- surface reaction Ir(CH2CHCH2)(CO)3_ads → Ir(CH2CHCH2)(CO)2_ads + CO_ads on Ir(211) with an O precoverage of 7.7 × 10¹⁴ atoms/cm², 1.82 nm² cell: harmonic transition-state theory on rev-vdW-DF2 (remark: this method missed its lab check on clean surfaces' barriers; may be too fast, as any rise to the separated fragments isn't counted) base-10 logarithm of the reaction probability per incident gas molecule at 300 °C, if not blocked by the layer 0.0
- surface reaction MoF5_ad → MoF4_ad + F_ad on Si-terminated Mo3Si(110) in the presence of 7.4 coadsorbed Cl per nm², 1.35 nm² cell: harmonic transition-state theory on rev-vdW-DF2 (remark: this method missed its lab check on clean surfaces' barriers; the saddle has no imaginary mode on a rigid slab; the layer rearranges into a higher form than its reference, and a lower one may exist; any barrier to entering the layer is left out; may be too fast, as any rise to the separated fragments isn't counted) base-10 logarithm of the reaction probability per incident gas molecule at 300 °C, if not blocked by the layer -1.9
- reaction chd* → cyclo[CH2CHCHCHCHCH]* + H* on Mo(110) precovered with 2.3 (EtCp) per nm², 1.75 nm² cell, chd: 1,3-cyclohexadiene: harmonic transition-state theory on optB88-vdW//rev-vdW-DF2 (remark: the same calculation in rev-vdW-DF2 missed its lab check on clean surfaces' barriers; any barrier to entering the layer is left out; may be too fast, as any rise to the separated fragments isn't counted) base-10 logarithm of the reaction probability per incident gas molecule at 300 °C, if not blocked by the layer 0.0
- the reaction RuCl2(CO)3* → RuCl2(CO)2* + CO* on Al-terminated RuAl(100) precovered with 5.6 CH3 per nm², 1.07 nm² cell: harmonic transition-state theory on RPBE//rev-vdW-DF2 (remark: the layer rearranges into a higher form than its reference, and a lower one may exist; any barrier to entering the layer is left out; may be too fast, as any rise to the separated fragments isn't counted) base-10 logarithm of the reaction probability per incident gas molecule at 300 °C, if not blocked by the layer -12.1
- the reaction BH3* → BH2* + H* on Rh(111) precovered with 1.3 hfac per nm², 1.57 nm² cell, hfac: hexafluoroacetylacetonate: harmonic transition-state theory on rev-vdW-DF2 (remark: this method missed its lab check on clean surfaces' barriers; any barrier to entering the layer is left out) base-10 logarithm of the reaction probability per incident gas molecule at 300 °C, if not blocked by the layer 0.0
- the reaction Ru(acac)2(CO)2* → Ru(acac)(CO)2* + acac* on Ru(10-15) precovered with 10.6 B per nm², 1.69 nm² cell, acac: acetylacetonate: harmonic transition-state theory on rev-vdW-DF2 (remark: this method missed its lab check on clean surfaces' barriers; the barrier may be too high, as the path starts above the reactants' lowest state; the surface itself rearranges; the search may have missed a lower arrangement of the layer; DFT didn't follow the whole path; may be too fast, as any rise to the separated fragments isn't counted) log10 γ at 300 °C, γ = reaction probability per gas-surface collision 0.0
- the reaction AlH3(N(CH3)3)* → AlH2(N(CH3)3)* + H* on Al/Ir-terminated IrAl(110) precovered with 3.9 Al per nm², 1.02 nm² cell: harmonic transition-state theory on optB88-vdW//rev-vdW-DF2 (remark: the same calculation in rev-vdW-DF2 missed its lab check on clean surfaces' barriers; the barrier may be far too high, as the path may not begin at the reactant's lowest pose; the saddle has no imaginary mode on a rigid slab; an earlier saddle may be higher; may be too fast, as any rise to the separated fragments isn't counted) log10 γ at 300 °C, γ = reaction probability per gas-surface collision 0.0
- reaction Ni(CH2CHCH2)(Cp)* → Ni(CH2CHCH2)* + (Cp)* on Ni/Si-terminated NiSi(111) precovered with 7.8 Ni per nm², 1.16 nm² cell: harmonic transition-state theory on r2SCAN+rVV10//rev-vdW-DF2 (remark: the same calculation in rev-vdW-DF2 missed its lab check on clean surfaces' barriers; only an estimate, as no saddle converged; may be too fast, as any rise to the separated fragments isn't counted) log10 γ at 300 °C, γ = reaction probability per gas-surface collision 0.0
- the reaction Ni(dmap)2* → Ni(dmap)* + dmap* on Al/Ni-terminated NiAl(110) precovered with 7.3 CH3 per nm², 1.64 nm² cell, dmap: 1-dimethylamino-2-propoxide: harmonic transition-state theory on RPBE//rev-vdW-DF2 (remark: only an estimate, as no saddle converged; may be too fast, as any rise to the separated fragments isn't counted; DFT didn't follow the whole path) base-10 logarithm of the reaction probability per incident gas molecule at 300 °C, if not blocked by the layer -35.1
- Al(CH3)3* → Al(CH3)2* + CH3* on the (110) face of CoAl, Al/Co-terminated, with 6.6 CH3 nm⁻² preadsorbed, 0.91 nm² cell: harmonic transition-state theory on RPBE//rev-vdW-DF2 (remark: the layer rearranges into a higher form than its reference, and a lower one may exist; only an estimate, as no saddle converged; DFT didn't follow the whole path) base-10 logarithm of the reaction probability per incident gas molecule at 300 °C, if not blocked by the layer -35.7
- reaction Co(iPr-amd)2* → Co(CH3CH(CH2)NC(CH3)NCH(CH3)CH3)(iPr-amd)* + H* on Co/Si-terminated CoSi(100) precovered with 14.1 Si per nm², 1.56 nm² cell, iPr-amd: N,N'-diisopropylacetamidinate: harmonic transition-state theory on RPBE//rev-vdW-DF2 (remark: the surface itself rearranges; DFT didn't follow the whole path; may be too fast, as any rise to the separated fragments isn't counted; may be bound too weakly, as this method favours another spin) log10 γ at 300 °C, γ = reaction probability per gas-surface collision -31.8
- the reaction SiH4* → SiH3* + H* on Si-terminated TaSi2(10-12) precovered with 6.5 I per nm², 1.53 nm² cell: harmonic transition-state theory on optB88-vdW//rev-vdW-DF2 (remark: the same calculation in rev-vdW-DF2 missed its lab check on clean surfaces' barriers; the barrier may be far too high, as the path may not begin at the reactant's lowest pose; the surface itself rearranges; the layer rearranges into a higher form than its reference, and a lower one may exist; the search may have missed a lower arrangement of the layer; getting through the layer probably has a higher barrier) base-10 logarithm of the reaction probability per incident gas molecule at 300 °C, if not blocked by the layer -11.8
- the reaction Ti(N(CH3)2)4* → Ti(CH3NCH2)(N(CH3)2)3* + H* on Si-terminated C54-TiSi2(111) precovered with 8.8 Cl per nm², 1.82 nm² cell: harmonic transition-state theory on optB88-vdW//rev-vdW-DF2 (remark: the same calculation in rev-vdW-DF2 missed its lab check on clean surfaces' barriers; the layer has a lower arrangement that the search missed; the surface itself rearranges; the layer rearranges into a higher form than its reference, and a lower one may exist; may include a further rebuilding of the surface; may be too fast, as any rise to the separated fragments isn't counted) base-10 logarithm of the reaction probability per incident gas molecule at 300 °C, if not blocked by the layer -13.5